DFT results

Ag6InSn (space group P-6m2) was studied in MACE-MPA-0 (machine-learned potential), where its formation energy per atom equals 0.0 eV atom⁻¹.
Within DFT (PBEsol), Li2BeSnS4 (space group I-4) is found to have a formation energy per atom of -1.0 eV atom⁻¹.
Al3P2Sb (space group P-4m2) was studied in hybrid DFT (HSE06), where its formation energy per atom equals -0.5 eV atom⁻¹.
Within DFT (PBEsol), BaPt4In (space group F-43m) is found to have a formation energy per atom of -0.5 eV atom⁻¹.
Within hybrid DFT (HSE06), Zr6CN5 (space group R32) is found to have a formation energy per atom of -1.2 eV atom⁻¹.
MgCdSi2Sb3P (space group P1) was studied in PET-OMat-S (machine-learned potential), where its formation energy per atom equals 0.0 eV atom⁻¹.
Within SevenNet-l3i5 (machine-learned potential), L12 tantalum trialuminide is found to have a formation energy per atom of -0.3 eV atom⁻¹. Measurements on TaAl3 (I4/mmm) find a formation enthalpy of -26.1 kcal/mol (298 K).
Within DFT (PBEsol), Rb2ZnSiTe4 (space group I-42m) is found to have a formation energy per atom of -0.6 eV atom⁻¹.
La3InO (space group P4/mmm) was studied in vdW-DF-cx, where its formation energy per atom equals -1.4 eV atom⁻¹.
Within DFT (r2SCAN), Ti2CuAl3 (space group R-3m) is found to have a formation energy per atom of -0.4 eV atom⁻¹.
NaZr2SbTe2 (space group R-3m) was studied in BLYP (remark: doubtful: it includes the strain energy of another functional's geometry), where its formation energy per atom equals -0.8 eV atom⁻¹.
CdHg3Te4 (space group P-4m2) was studied in revTPSS, where its formation energy per atom equals -0.2 eV atom⁻¹.
CsCdAs (space group P4/nmm) was studied in DFT (PBEsol), where its formation energy per atom equals -0.4 eV atom⁻¹.
PbGe6Si (space group P3m1) was studied in DFT (LDA), where its formation energy per atom equals 0.1 eV atom⁻¹.
Within AM05, TiAlC (space group P4/nmm) (remark: doubtful: it includes the strain energy of another functional's geometry) is found to have a formation energy per atom of -0.5 eV atom⁻¹.
Within DFT (LDA), ZnHg2SSe2 (space group Cmc21) (remark: doubtful: it includes the strain energy of another functional's geometry) is found to have a formation energy per atom of -0.4 eV atom⁻¹.
LaYH4 (space group P4/mmm) (1/1 SL) was studied in DFT (LDA), where its formation energy per atom equals -0.8 eV atom⁻¹.
Fe6BSi2 (space group P-62m) was studied in DFT (r2SCAN), where its formation energy per atom equals -0.3 eV atom⁻¹.
Within TM, HfPdCuSi2 (space group I-4m2) is found to have a formation energy per atom of -0.7 eV atom⁻¹.
Within DFT (PBEsol), EuLaPt2Zn2 (space group P-3m1) is found to have a formation energy per atom of -0.8 eV atom⁻¹.
Within PBEsol+D3(BJ)-ATM, KRbNaBiF6 (space group F-43m) is found to have a formation energy per atom of -2.7 eV atom⁻¹.
CsNO3 (cesium nitrate) (space group R3m) was studied in hybrid DFT (HSE06), where its formation energy per atom equals -1.0 eV atom⁻¹. When CsNO3 (P31) is measured, the formation enthalpy is -118.11 kcal/mol (298 K).
Within r2SCAN+rVV10, Sr2Sb2O2S3 (space group C2/m) is found to have a formation energy per atom of -1.8 eV atom⁻¹.
Within SG4, Ga2Al3Sb5 (space group R3m) is found to have a formation energy per atom of 0.0 eV atom⁻¹.